Calculated properties

lakargiite (calcium zirconate); DFT-r2SCAN; rms atomic displacement of calcium per Cartesian direction at 0 K: 0.049 Å; rms atomic displacement of zirconium per Cartesian direction at 0 K: 0.032 Å; rms atomic displacement of oxygen per Cartesian direction at 0 K: 0.058 Å
MgTiTeO6 (P-31c); DFT-r2SCAN; rms atomic displacement of magnesium per Cartesian direction at 0 K: 0.055 Å; rms atomic displacement of titanium per Cartesian direction at 0 K: 0.041 Å; rms atomic displacement of tellurium per Cartesian direction at 0 K: 0.030 Å; rms atomic displacement of oxygen per Cartesian direction at 0 K: 0.053 Å
monoclinic lithium manganese silicate (Pc, #7); r2SCAN+U; rms atomic displacement of lithium per Cartesian direction at 0 K: 0.080 Å; rms atomic displacement of manganese per Cartesian direction at 0 K: 0.045 Å; rms atomic displacement of silicon per Cartesian direction at 0 K: 0.042 Å; rms atomic displacement of oxygen per Cartesian direction at 0 K: 0.056 Å
orthorhombic GaInO₅Sr₂ (Cmc2₁, #36); DFT-r2SCAN; rms atomic displacement of strontium per Cartesian direction at 0 K: 0.039 Å; rms atomic displacement of indium per Cartesian direction at 0 K: 0.033 Å; rms atomic displacement of gallium per Cartesian direction at 0 K: 0.037 Å; rms atomic displacement of oxygen per Cartesian direction at 0 K: 0.057 Å
WMoTe4 (P-6m2); r2SCAN+rVV10; rms atomic displacement of tungsten per Cartesian direction at 0 K: 0.030 Å; rms atomic displacement of molybdenum per Cartesian direction at 0 K: 0.034 Å; rms atomic displacement of tellurium per Cartesian direction at 0 K: 0.034 Å
rhombohedral B₂CrInO₆ (R3̄, #148); r2SCAN+U; rms atomic displacement of indium per Cartesian direction at 0 K: 0.032 Å; rms atomic displacement of chromium per Cartesian direction at 0 K: 0.035 Å; rms atomic displacement of boron per Cartesian direction at 0 K: 0.050 Å; rms atomic displacement of oxygen per Cartesian direction at 0 K: 0.052 Å
ThCr2Si2-type Ir₂Si₂Y; DFT-r2SCAN; rms atomic displacement of yttrium per Cartesian direction at 0 K: 0.038 Å; rms atomic displacement of iridium per Cartesian direction at 0 K: 0.027 Å; rms atomic displacement of silicon per Cartesian direction at 0 K: 0.043 Å
Cs2HgPdCl6 (I4/mmm); r2SCAN+rVV10; rms atomic displacement of cesium per Cartesian direction at 0 K: 0.053 Å; rms atomic displacement of mercury per Cartesian direction at 0 K: 0.040 Å; rms atomic displacement of palladium per Cartesian direction at 0 K: 0.041 Å; rms atomic displacement of chlorine per Cartesian direction at 0 K: 0.068 Å
tetragonal Ag₂Fe₂O₅Se₂Sr₃ (I4/mmm, #139); DFT-r2SCAN; rms atomic displacement of silver per Cartesian direction at 0 K: 0.050 Å; rms atomic displacement of strontium per Cartesian direction at 0 K: 0.043 Å; rms atomic displacement of iron per Cartesian direction at 0 K: 0.040 Å; rms atomic displacement of oxygen per Cartesian direction at 0 K: 0.062 Å; rms atomic displacement of selenium per Cartesian direction at 0 K: 0.043 Å
Sr2TbRuO6 (P21/c); DFT-r2SCAN; rms atomic displacement of strontium per Cartesian direction at 0 K: 0.042 Å; rms atomic displacement of terbium per Cartesian direction at 0 K: 0.030 Å; rms atomic displacement of ruthenium per Cartesian direction at 0 K: 0.029 Å; rms atomic displacement of oxygen per Cartesian direction at 0 K: 0.059 Å
hexagonal antiperovskite Ba₃BiN; r2SCAN+rVV10; rms atomic displacement of barium per Cartesian direction at 0 K: 0.044 Å; rms atomic displacement of bismuth per Cartesian direction at 0 K: 0.040 Å; rms atomic displacement of nitrogen per Cartesian direction at 0 K: 0.068 Å
Cr4SnSe8 (F-43m); DFT-r2SCAN; rms atomic displacement of chromium per Cartesian direction at 0 K: 0.044 Å; rms atomic displacement of tin per Cartesian direction at 0 K: 0.037 Å; rms atomic displacement of selenium per Cartesian direction at 0 K: 0.042 Å
A15 AuZr₃; DFT-r2SCAN; rms atomic displacement of zirconium per Cartesian direction at 0 K: 0.038 Å; rms atomic displacement of gold per Cartesian direction at 0 K: 0.032 Å
monoclinic PdS₂SeSi (C2/m, #12); r2SCAN+rVV10; rms atomic displacement of palladium per Cartesian direction at 0 K: 0.039 Å; rms atomic displacement of silicon per Cartesian direction at 0 K: 0.050 Å; rms atomic displacement of selenium per Cartesian direction at 0 K: 0.043 Å; rms atomic displacement of sulfur per Cartesian direction at 0 K: 0.053 Å
BeCdGe2As4 (I-4); DFT-r2SCAN; rms atomic displacement of beryllium per Cartesian direction at 0 K: 0.071 Å; rms atomic displacement of cadmium per Cartesian direction at 0 K: 0.043 Å; rms atomic displacement of germanium per Cartesian direction at 0 K: 0.041 Å; rms atomic displacement of arsenic per Cartesian direction at 0 K: 0.041 Å
orthorhombic gallium oxide (Pbcn, #60); DFT-r2SCAN; rms atomic displacement of gallium per Cartesian direction at 0 K: 0.035 Å; rms atomic displacement of oxygen per Cartesian direction at 0 K: 0.050 Å
Cu2ScO4 (I41/a); DFT-r2SCAN; rms atomic displacement of copper per Cartesian direction at 0 K: 0.037 Å; rms atomic displacement of scandium per Cartesian direction at 0 K: 0.042 Å; rms atomic displacement of oxygen per Cartesian direction at 0 K: 0.053 Å
rhombohedral Cr₄LaSe₈ (R3̄m, #166); DFT-r2SCAN; rms atomic displacement of lanthanum per Cartesian direction at 0 K: 0.041 Å; rms atomic displacement of chromium per Cartesian direction at 0 K: 0.046 Å; rms atomic displacement of selenium per Cartesian direction at 0 K: 0.044 Å
KAlTe2 (I4/mcm); r2SCAN+rVV10; rms atomic displacement of potassium per Cartesian direction at 0 K: 0.067 Å; rms atomic displacement of aluminum per Cartesian direction at 0 K: 0.055 Å; rms atomic displacement of tellurium per Cartesian direction at 0 K: 0.042 Å
tetragonal ordered Ga₀.₇₅Al₀.₂₅P (I4̄2m, #121); DFT-r2SCAN; rms atomic displacement of gallium per Cartesian direction at 0 K: 0.042 Å; rms atomic displacement of aluminum per Cartesian direction at 0 K: 0.050 Å; rms atomic displacement of phosphorus per Cartesian direction at 0 K: 0.047 Å
2H-cuprous ferrite (P6₃/mmc, #194); r2SCAN+U; rms atomic displacement of copper per Cartesian direction at 0 K: 0.050 Å; rms atomic displacement of iron per Cartesian direction at 0 K: 0.040 Å; rms atomic displacement of oxygen per Cartesian direction at 0 K: 0.053 Å
V3GaC2 (P63/mmc); DFT-r2SCAN; rms atomic displacement of vanadium per Cartesian direction at 0 K: 0.036 Å; rms atomic displacement of gallium per Cartesian direction at 0 K: 0.041 Å; rms atomic displacement of carbon per Cartesian direction at 0 K: 0.049 Å
tetragonal S₄SnZn₂ (I4̄2m, #121); DFT-r2SCAN; rms atomic displacement of zinc per Cartesian direction at 0 K: 0.049 Å; rms atomic displacement of tin per Cartesian direction at 0 K: 0.039 Å; rms atomic displacement of sulfur per Cartesian direction at 0 K: 0.052 Å
rhombohedral CHf₄N₃ (R3̄m, #166); DFT-r2SCAN; rms atomic displacement of hafnium per Cartesian direction at 0 K: 0.027 Å; rms atomic displacement of carbon per Cartesian direction at 0 K: 0.049 Å; rms atomic displacement of nitrogen per Cartesian direction at 0 K: 0.051 Å
rhombohedral Bi₂Li₄Sr (R3̄m, #166); DFT-r2SCAN; rms atomic displacement of lithium per Cartesian direction at 0 K: 0.100 Å; rms atomic displacement of strontium per Cartesian direction at 0 K: 0.048 Å; rms atomic displacement of bismuth per Cartesian direction at 0 K: 0.037 Å
La2ZnTi2O8 (P-4m2); DFT-r2SCAN; rms atomic displacement of lanthanum per Cartesian direction at 0 K: 0.032 Å; rms atomic displacement of zinc per Cartesian direction at 0 K: 0.045 Å; rms atomic displacement of titanium per Cartesian direction at 0 K: 0.038 Å; rms atomic displacement of oxygen per Cartesian direction at 0 K: 0.058 Å
monoclinic AgCuF₆Ga (C2/c, #15); DFT-r2SCAN; rms atomic displacement of silver per Cartesian direction at 0 K: 0.048 Å; rms atomic displacement of copper per Cartesian direction at 0 K: 0.047 Å; rms atomic displacement of gallium per Cartesian direction at 0 K: 0.043 Å; rms atomic displacement of fluorine per Cartesian direction at 0 K: 0.068 Å
orthorhombic CoO₅Sn₂ (Cmcm, #63); r2SCAN+U; rms atomic displacement of cobalt per Cartesian direction at 0 K: 0.041 Å; rms atomic displacement of tin per Cartesian direction at 0 K: 0.030 Å; rms atomic displacement of oxygen per Cartesian direction at 0 K: 0.057 Å
rhombohedral IrO₆Sr₃ (R3̄, #148); DFT-r2SCAN; rms atomic displacement of strontium per Cartesian direction at 0 K: 0.040 Å; rms atomic displacement of iridium per Cartesian direction at 0 K: 0.027 Å; rms atomic displacement of oxygen per Cartesian direction at 0 K: 0.058 Å
trigonal Ag₃C₆KMnN₆ (P312, #149); DFT-r2SCAN; rms atomic displacement of potassium per Cartesian direction at 0 K: 0.069 Å; rms atomic displacement of silver per Cartesian direction at 0 K: 0.059 Å; rms atomic displacement of manganese per Cartesian direction at 0 K: 0.051 Å; rms atomic displacement of carbon per Cartesian direction at 0 K: 0.079 Å; rms atomic displacement of nitrogen per Cartesian direction at 0 K: 0.081 Å
pyrochlore In₂O₇Pt₂; DFT-r2SCAN; rms atomic displacement of platinum per Cartesian direction at 0 K: 0.023 Å; rms atomic displacement of indium per Cartesian direction at 0 K: 0.033 Å; rms atomic displacement of oxygen per Cartesian direction at 0 K: 0.050 Å
orthorhombic CuGeRhS₄ (Imma, #74); DFT-r2SCAN; rms atomic displacement of copper per Cartesian direction at 0 K: 0.048 Å; rms atomic displacement of rhodium per Cartesian direction at 0 K: 0.031 Å; rms atomic displacement of germanium per Cartesian direction at 0 K: 0.040 Å; rms atomic displacement of sulfur per Cartesian direction at 0 K: 0.045 Å